DFT results

According to HSE06, a Mg-for-Al substitution next to an Y-for-Al substitution in alpha-alumina (charge 0, spin 1/2, about C1 symmetry, nucleus: Y with 8 O at 2.07 to 3.05 Å, part of the defect, 4.12 Å from the atom with the most spin) has a N↑ − N↓ in the atom's Voronoi cell of 0.012 electrons, a l = 0 projected spin population in the atom's PAW sphere of 0.002 electrons, a site-projected net spin of p character (PAW sphere) of 0.020 electrons, an atomic d spin population ρ_d (PAW sphere) of 0.013 electrons and a N_f↑ − N_f↓ in the atom's PAW sphere of 0.004 electrons.
At the RPBE ΔSCF on r²SCAN+rVV10 geometries level, a C atom (bonded to 3 H and C; one of 3 alike) of intact adsorbed (3-aminopropyl)triethoxysilane on clean Cu(111) (coverage 0.67 per nm²) (remark: not checked against measurements) shows a core-level C 1s binding-energy shift (relative to C bonded to 3 H and C in gaseous APTES, after adding the adsorbate-free surface's work function) of -0.94 eV.
At the r²SCAN level, a Ga atom (bonded to 4 O; 3.36 Å from the defect) at an O vacancy holding one H (charge +1; as H on metal; the missing O was bonded to 3 Ga; nearest metals Ga at 1.8 Å, Ga at 1.9 Å, Ga at 2.8 Å, Ga at 3.5 Å and Ga at 3.7 Å) in amorphous Ga-Zn oxide (Ga:Zn = 2:1) (remark: such values missed their lab check; a learned potential made the glass; includes a lasting rearrangement of the glass) shows a ⁷¹Ga quadrupolar coupling constant C_Q of 14.3 MHz and an EFG asymmetry parameter η of 0.28.
At the collision-limit rate theory on ωB97M-V//ωB97X-D3(BJ) level, the gas-phase conversion of TaH₃I₂ to TaH₄I via protonolysis by H₂ with release of HI (remark: this method missed its lab check on rates; no saddle was found, and the real rate may be far lower) shows a common logarithm of an upper bound on the high-pressure-limit reaction probability per collision at 100 °C of -23.2, a common logarithm of an upper bound on the high-pressure-limit reaction probability per collision at 200 °C of -18.2, a common logarithm of an upper bound on the high-pressure-limit reaction probability per collision at 300 °C of -14.9 and a common logarithm of an upper bound on the high-pressure-limit reaction probability per collision at 400 °C of -12.6.